PtO2 (P-3m1)
functional: HSE06
calculated direct band gap: 3.87 eV
D_calc: 8.93 g/cm³
energy above the convex hull of competing phases: 38 meV/atom
measured: PtO2 (hexagonal, P63/mmc): density = 10.2 g/cm³

NaGeP (R3m, rhombohedral)
functional: r²SCAN+rVV10
total (electronic + ionic) dielectric constant: 13.4

Be(OH)F (R3)
functional: HSE06
calculated energy band gap: 7.96 eV

CdSn4Te5 (P3m1)
functional: r²SCAN+rVV10
remark: without LO-TO splitting
top zone-centre optical mode: 166 cm^-1